initially bare Al(110), then modified (added Br: 17.8 per nm²), recoil ejection of Br from the surface, kick along the outward normal to the Br atom, which has 1 Br-Al bond to the surface and is outermost, 0.90 nm² cell at 0 K, one trajectory after a recoil of 5.424 eV, the departing fragment being the kicked atoms with any ligands that hung on them, less any that have broken away
functional: r²SCAN molecular dynamics
perpendicular kinetic energy of the ejecting fragment, t = 168.86 fs: 1.23 eV
perpendicular kinetic energy of the ejecting fragment, t = 200.03 fs: 0.49 eV
perpendicular kinetic energy of the ejecting fragment, t = 261.52 fs: 1.07 eV
perpendicular kinetic energy of the ejecting fragment, t = 292.68 fs: 0.71 eV

a Si dangling bond (backed by three Si) with added OH near the interface of SiO2 on Si0.75Ge0.25(001) strained to Si, 0.8 Å into the Si0.75Ge0.25 from interface 2
functional: HISS
remark: one site in one model; the site was built around H, so may be tight; a lower structure may be missing; its depth differs with its charge; not checked against measurements
OH-radical binding energy (bound if >0), q = 0 before and after binding: 4.51 eV
Eb(OH) relative to the isolated OH radical, Eb > 0 if bound, EF = EV of Si0.75Ge0.25: 4.51 eV
binding energy (positive if bound) relative to a free OH radical, Fermi level at mid-gap of Si0.75Ge0.25: 4.51 eV
binding energy (positive if bound) relative to a free OH radical, Fermi level at the CBM of Si0.75Ge0.25: 4.34 eV

a shorted capacitor of wurtzite Zn0.67Mg0.33O (0001) between Al-ended CoAl(001) electrodes, 8 cation planes thick, ordered alloy with zigzag chains of the rarer cation, CsCl-type CoAl strained to fit the film, single domain, planes counted from the interface that the polarization points away from
functional: r²SCAN+rVV10
remark: not checked against measurements; an interface reacted
DOS(EF) of cation plane 1: 0.0068 per eV per cation
DOS(EF) of cation plane 2: 0.0077 per eV per cation
DOS(EF) of cation plane 3: 0.011 per eV per cation
DOS(EF) of cation plane 4: 0.012 per eV per cation
DOS(EF) of cation plane 5: 0.010 per eV per cation
DOS(EF) of cation plane 6: 0.0072 per eV per cation

intermediate formed when Hf(CH3O)4 undergoes gas-phase ligand exchange with AlCl3 to yield Hf(CH3O)3Cl and Al(CH3O)Cl2, S = 0, new bonds formed and old bonds not yet broken
functional: ωB97X-D3(BJ)
Hf-O bond length (bond that breaks during the reaction): 2.14 Å
Mayer bond order of the Hf–O bond broken in the reaction: 0.50
Al-Cl bond length (bond that breaks during the reaction): 2.18 Å
Mayer bond order of the Al–Cl bond broken in the reaction: 0.86
separation of the hafnium and chlorine atoms between which the reaction forms a bond: 2.75 Å
Mayer bond order for the hafnium–chlorine bond established in the course of the reaction: 0.31

CH3CHOH adsorbed on Ir(111) precovered with 1.9 hfac per nm², 1.61 nm² cell, hfac: hexafluoroacetylacetonate
functional: rev-vdW-DF2
net Bader charge of the adsorbate: 0.07 e
work-function difference between the surface with and without the adsorbate: -0.28 eV
highest harmonic wavenumber of the adsorbate: 3084 cm⁻¹

trigonal Ta2N (space group P-31m), V_N–P complex, symmetry-distinct N site of lowest energy, P–Ta coordination number 6, vacancy creation included, P2 gas and elemental N as reservoirs
functional: RPBE on rescaled r²SCAN geometries
remark: not checked against measurements
dissolution energy neglecting zero-point vibrations: 2.07 eV
ΔE_sol (with r2SCAN ZPE correction): 2.14 eV

reaction of HF(aq) with the low-k SiOCH model cluster Si(CH3)(OH)2-OSiH3 that cleaves the Si–O bond, 1 further explicit water, etchant at 1 mol/L, associative path
functional: r²SCAN-D4/SMD//B3LYP-D4
remark: this method missed its lab check; the change with temperature is unreliable
log₁₀(k_TST/s⁻¹) per bond (80 °C, [etchant] = 1 M): 0.0

VF5 sublimation, chain structure, space group Pnma, 8 formula units per primitive cell
functional: PBE0-D4//rev-vdW-DF2
remark: the same calculation in rev-vdW-DF2 missed its lab check on differences between like compounds
solid-to-gas enthalpy change at 298 K: 33.5 kJ/mol

cubic OsSi (space group Pm-3m), freestanding [110]-oriented nanowire, 0.97 nm in diameter,, 24 atoms per unit cell, composition Os12Si12
functional: r2SCAN meta-GGA
fraction of bulk bonds broken in the ideal cut (bond cutoff 3.05 Å): 27 %
proportion of under-coordinated atoms in the unrelaxed, as-cut geometry: 75 %

non-crystalline SnO2, one triplet O2 molecule
functional: r²SCAN+rVV10
remark: not checked against measurements; a learned potential made the glass; the search can miss sites where the gas takes an electron or reacts; in some cells the gas is partly an ion, which semilocal DFT favours, or some of the gas's spin passes to the glass, or a lower path may be missing, or what the saddle joins is unconfirmed, or the barrier is only a lower bound for its path, or the top is approximate, as no saddle converged, or one of the path's saddles is unconfirmed, so the barrier may be too low
median permeation barrier over 5 cells (highest point on the lowest-barrier path through the glass, relative to the free gas): 3.67 eV
E_perm incl. ZPE (top of easiest path through the glass vs. free gas, median of 5 cells): 3.73 eV
migration barrier from the lowest-energy site to the highest saddle point on the most favorable path through the glass, median across 5 simulation cells: 2.68 eV
activation energy for diffusion with ZPE correction (peak of the most favourable route through the glass, measured from the lowest-energy site, median across 5 cells): 2.68 eV

pristine wurtzite ZnO(10-10), F atom (in F4W; bonded to W; one of 3 alike) of the adsorbed product of the step WF5* → WF4* + F* (earlier: WF6 dissociates at its bond to F), adsorption density 0.75 nm⁻²
functional: PBEsol ΔSCF on r²SCAN+rVV10 geometries
remark: its lab check passed, but had no case like this; the product may have lower forms; less sure, as electrons probably drifted into a level that the hole pulls down
F 1s core-level binding energy (CLBE, from the surface's pre-adsorption vacuum level, aligned to one measured peak): 690.40 eV

amorphous In-Ga-Zn oxide (In:Ga:Zn = 4:1:1), H atom (of a hydroxyl; nearest O at 0.980 and 1.96 Å; its O has Ga at 1.92 Å (which has 5 O), In at 2.08 Å (5 O)) at interstitial H (charge +1; as a hydroxyl; nearest metals Zn at 2.3 Å, Ga at 2.5 Å, In at 2.6 Å, In at 3.4 Å and In at 3.4 Å)
functional: LAK on r²SCAN geometries
remark: such values missed their lab check, which had only other elements; a learned potential made the glass; includes a lasting rearrangement of the glass
C_Q(²H): 0.243 MHz
asymmetry parameter η of the electric field gradient tensor: 0.09